Calculated properties

| Crystal | Symmetry | Case | Method | Remark | Result |
|---|---|---|---|---|---|
| wurtzite ZnO | P6₃mc | Fe interstitial, charge +2, 4 unpaired electrons, no free-carrier scattering, 1e20 defects/cm³, averaged over directions | HSE06 (partly with r2SCAN force constants) + T-matrix and Boltzmann transport | the same calculation in r2SCAN missed its lab check on dopants that give free carriers; the defect's scattering is probably a little low; leaves out scattering by the defect's spin or reorientation | lattice thermal conductivity at room temperature with defect scattering from force-constant changes only (defect mass neglected) 29.0 W/(m K) |
| the reaction CH3OH* → CH3* + OH* on Ru(10-15) precovered with 2.4 Me-amd per nm² | - | 1.69 nm² cell, Me-amd: N,N'-dimethylacetamidinate | harmonic transition-state theory on RPBE//rev-vdW-DF2 | - | log10 of the reverse rate constant in s⁻¹ at 300 °C, per site at unit coverages -3.2; log10 of the reactive sticking coefficient at 300 °C, neglecting site blocking by the layer -16.8 |
| bare Mo(110) surface | - | band of the skeletal bend at B bonded to two F and Mo (the higher in wavenumber of 2 such; one mode per cell) at the reacting site before the step F* + BF2* → BF3 (earlier: BF3 dissociates at its bond to F), 1.1 nm² cell | r2SCAN+rVV10 | such values missed their lab check in r2SCAN+rVV10 | harmonic frequency ω 547 cm⁻¹ |
| wurtzite GaN | P63mc | Sc on Ga's site next to a vacancy of Ga, charge 0, spin 3/2, about Cs symmetry, nucleus: Ga with 4 N at 1.92 to 1.95 Å, 1.92 Å from the atom with the most spin, mean of 2 alike | PBEsol on HSE06 geometries | the isotropic part lacks core polarization | ⁶⁹Ga isotropic hyperfine coupling -28.9 MHz; dipolar hyperfine coupling T(⁶⁹Ga) (A∥ = A_iso + 2T) -0.60 MHz |
| bare Rh(111) surface | - | band of the bend of CH bonded to two C and Rh (mixed with the C-C stretch of CH bonded to two C and Rh; the 3rd highest in wavenumber of 6 such; 2 modes per cell) at the reacting site after the step RuCp2 → Ru(C5H5)* + C5H5*, 1.0 nm² cell | r2SCAN+rVV10 | not checked against measurements; the product may have lower forms | IR intensity per cell with the field normal to the surface 0.5 km/mol |
| a-SiO₂ surface, OH coverage 4.1 nm⁻² | - | etch step (*O)3Si(OH) + HF(g) + NH3(g) → (*O)2SiF(OH) + *OH + NH3(g) (HF breaking the Si-O back bond, with NH3 as the proton's relay), at a site where one Si atom starts bonded to O at 1.59, O at 1.61, O at 1.64, O at 1.65 Å, 1.45 nm² cell | ωB97M-V//r2SCAN+rVV10 | not checked against measurements; a proton is already shared or passed in the adsorbed state; one patch of a glass that a learned potential made; one site of one small amorphous model; the surface is metastable, as it has a lower form | ΔE_co-ads of the two molecules prior to reaction (negative means binding) -1.62 eV |
| GeH₄ on the Ge(100)-(2×1):H surface, one H on every dimer atom | - | coverage 0.78 per nm², intact | r2SCAN+rVV10 | not checked against measurements | energy of adsorption, negative when adsorption is favorable -0.21 eV |
| amorphous HfO2 with 6.7 F per nm² | - | N atom (bonded to H and 2 C, and to Hf of the surface; donating an H bond to F) of intact adsorbed HNMe2, coverage 0.84 per nm² | r2SCAN on r2SCAN+rVV10 geometries | one small patch, and a learned potential made the glass; the surface is metastable, as it has a lower form; a bond of the surface opens | Bader charge on N in the ground state -1.24 e; N Bader charge (core-hole state, incl. hole charge) -1.22 e; change in adsorbate Bader electron population from the ground state to the core-hole state (overestimates electron transfer) 0.15 |
| H diffusion along the coincidence interface of Mo(110) with bcc Ta(110) | - | matched at 9:8 surface cells, rotated by 19.5°, Ta strained by 1.1% and 1.1% | r2SCAN | this method missed its lab check; an idealized interface; the defect probably lies lower away from the interface; an atom of the conductor has entered the other material | diffusion activation energy along [-111], including any defect formation 0.32 eV; diffusion activation energy along [1-12], including any defect formation 0.32 eV; activation energy in the easiest direction minus the bulk value 0.15 eV; lowest grain-boundary diffusion activation energy relative to bulk, including the segregation energy -0.30 eV |
| solid ZrF₄ | C2/c | etch reaction ZrF4(s) + 2 N2H4(g) → ZrF4(N2H4)2(g) | HSE06-D3(BJ)//r2SCAN+rVV10 | only r2SCAN+rVV10 has a lab check's verdict | ΔE_rxn per atom removed (overall reaction) 0.23 eV |
| tetragonal SrTiO3 | I4/mcm | Al on Ti's site next to F on O's site, charge 0, on the O site with 2 Ti at 1.96 Å and 4 Sr at 2.76 Å, atom: Al with 5 O at 1.85 to 1.91 Å and 1 F at 1.95 Å, part of the defect | r2SCAN ΔSCF | such values missed their lab check, which had only other elements | Al 2p BE shift referenced to the aluminum-on-titanium defect with charge -1 0.22 eV; Al 2p initial-state CLS vs. Al_Ti (q = -1) 0.16 eV; final-state component of the Al 2p CLS (vs. Al_Ti with q = -1) 0.06 eV |
| hydroxylated α-Al₂O₃(0001) with 15.3 bridging OH per nm² | - | reaction O-InMe2* + H2O → O-InMe(OH)* + CH4 (co-reactant's ligand exchange; following O-H* + InMe3 → O-InMe2* + CH4; the grafted In is bonded to one O and one OH of the surface), 1.37 nm² cell | r2SCAN+rVV10 | charges from the smooth valence density | Bader charge Q_B (reacting In, TS) 1.69 e; Bader charge Q_B (reacting C, TS) -0.44 e; Bader charge Q_B (reacting O, TS) -1.27 e; Bader charge Q_B (reacting H, TS) 0.46 e |